We ran r2SCAN on the (010) surface of monoclinic FeAsSe (space group P2$_{1}$/c) (8.7 Å slab) and found that its work function φ is 4.71 eV. We ran PBEsol on the (001) surface of orthorhombic CrCa$_{3}$N$_{3}$ (space group Cmcm) (7.5 Å slab) (remark: doubtful: the gap is so narrow that the bands may be crossed or inverted) and found that its calculated band-gap energy is 0.02 eV. When substitutional chlorine on the oxygen site (Cl$_\text{O}$) in a sheet of nickel dioxide (on 1 of 24 sublattice sites) is calculated with AM05 (remark: doubtful: it includes the strain energy of another functional's geometry), the energy of substitution is 0.90 eV. We ran r2SCAN on a neutral Rb-on-K antisite defect in NiKRb2F6 (space group Fm-3m) (40 atoms per supercell, pure elements as reference) and found that its formation energy E$_{f}$ is -0.09 eV.